H_ad–Zr_W complex, free-standing 2H-phase WS<sub>2</sub> single layer; DFT-HSE06 (remark: the same atoms are lower as another defect; such sites, shapes and spins missed their lab check); shortest Zr–S bond length, charge state +1: 2.48 Å; atomic charge of Zr by Bader partitioning, total charge +1: 1.90 e; shortest H–S bond length, charge state +1: 1.35 Å; out-of-plane height of H above the monolayer's outer atomic plane in the +1 charge state: 1.26 Å; atomic charge of H by Bader partitioning, total charge +1: 0.10 e; μ<sub>spin</sub>, net, at charge 0: 1 μ_B